Simulation summary

Q³ α-cristobalite SiO2(101) surface (4.9 SiOH nm⁻²), gain peak (mostly the O-H stretch of weakly hydrogen-bonded OH bonded to Si) in the infrared difference spectrum (after less before, reacting groups only, field normal to the surface, 20 cm-1 line width) of the step O-H* + Si(nPr)(OMe)3 → O-Si(OMe)3* + C3H8, cell area 1.6 nm² | r2SCAN+rVV10 (remark: not checked against measurements; the product may have lower forms) | height-matched single-line IR intensity gained per simulation cell: 8.4 km/mol